DFT results

Br2Cl3F3 [No. 8], -3.6% uniaxial strain along [010], other dimensions held by DFT (LDA) (remark: doubtful: it relaxed to a cell whose proportions differ from the given one's by over 8%) => electron effective mass 0.91 m₀
VAgK2S4 [No. 70] by revPBE => electron effective mass 3.16 m₀
Be3CdS2Te2 [No. 35] by DFT-r2SCAN => electron effective mass 0.32 m₀
HInO2 [No. 31], +1.5% uniaxial strain along [001] by DFT-PBEsol => electron effective mass 0.23 m₀